Computed values

Task: estimate the DFT-PBEsol result for a (100)-oriented La<sub>3</sub>GeN surface (P4/mbm, #127) (10.5 Å film).
Answer: density of states within about 0.2 eV of the Fermi energy 0.802 states/eV per atom

Task: estimate the HISS result for a (100)-oriented LaPdGeN surface (P4/nmm, #129) (7.9 Å film).
Answer: density of states within about 0.2 eV of the Fermi energy 0.345 states/eV per atom